HSE06 on r²SCAN geometries predicts that a Ga atom (bonded to 4 O; 3.46 Å from the defect) at interstitial H (charge -1; as a hydroxyl; nearest metals Zn at 2.3 Å, Ga at 2.3 Å, In at 2.6 Å, In at 2.8 Å and In at 2.8 Å) in low-density non-crystalline InGaZnO4 (mass density 4.75 g/cm³) (remark: such values missed their lab check; a learned potential made the glass; it may ionize in a larger cell; metals trap two of the electrons, and in HSE06 such forms are almost never as stable as charge +1; includes a lasting rearrangement of the glass) has a quadrupole coupling C_Q of ⁷¹Ga of 26.7 MHz.